DFT results

When the reaction NO* → N* + O* on Ru(10-11) is calculated with harmonic transition-state theory on r2SCAN+rVV10//rev-vdW-DF2 (remark: the same calculation in rev-vdW-DF2 missed its lab check on barriers), the log10 of the forward rate constant in s⁻¹ (200 °C) is 11.2, the log10 of the forward rate constant in s⁻¹ (300 °C) is 11.6, the log10 of the forward rate constant in s⁻¹ (400 °C) is 11.8 and the log10 of the backward rate constant in s⁻¹ (300 °C, per site at unit coverages) is -9.5.
When the reaction CH3C(O)2CHC(CH3)O* → CH3C(O)2CHC(CH2)O* + H* on Mo(111) is calculated with harmonic transition-state theory on RPBE//rev-vdW-DF2, the log10 of the forward rate constant in s⁻¹ (200 °C) is 11.1, the log10 of the forward rate constant in s⁻¹ (300 °C) is 11.3, the log10 of the forward rate constant in s⁻¹ (400 °C) is 11.5 and the log10 of the backward rate constant in s⁻¹ (300 °C, per site at unit coverages) is 7.8.